Simulation summary

| Formula | System | Theory | Remark | Result |
|---|---|---|---|---|
| TiN(111) with a full layer of O in the places of the next N, and H on one O in three, carrying the product of O-H* + MoOCl4 → O-MoOCl3* + HCl | H2 adsorbed, in-plane cell area 0.93 nm², pressure of the gas 10 Pa | transition-state theory on r²SCAN+rVV10 | not checked against measurements; the precursor's own reaction is doubtful | log10 of the equilibrium fractional coverage by the intact molecule, ignoring reactions (250 °C) -7.6 |
| aminated (001) facet of monoclinic HfO2 with bridge sites occupied by NH2 at 3.8 groups/nm² and OH at 3.8 groups/nm² | MoO2Cl2 adsorbed on a full inhibitor layer of aniline (bound by aniline + NH2* → C6H6N* + NH3; 3.8 per nm²), in-plane cell area 1.06 nm², pressure of the gas 10 Pa | transition-state theory on optB88-vdW//r²SCAN+rVV10 | not checked against measurements; the slab has a lower form; with estimated vibrations | log10 of the equilibrium fractional coverage by the intact molecule, ignoring reactions (400 °C) -8.6 |
| α-cristobalite SiO2(101) with 4.9 OCH3 per nm² | MoOCl4 adsorbed, 1.63 nm² cell, gas at 10 Pa | transition-state theory on rev-vdW-DF2//r²SCAN+rVV10 | not checked against measurements | log10 of the equilibrium fractional coverage by the intact molecule, ignoring reactions (250 °C) -9.4 |
| clean W(110) surface | MoOCl4 adsorbed on a full inhibitor layer of butanethiol (bound by BuSH → C4H9S* + ½ H2; 6.1 per nm²), less one molecule per cell,, in-plane cell area 1.48 nm², pressure of the gas 10 Pa | transition-state theory on optB88-vdW//r²SCAN+rVV10 | not checked against measurements; the reference layer relaxed to a lower form; with estimated vibrations | log10 of the equilibrium fractional coverage by the intact molecule, ignoring reactions (400 °C) 0.0 |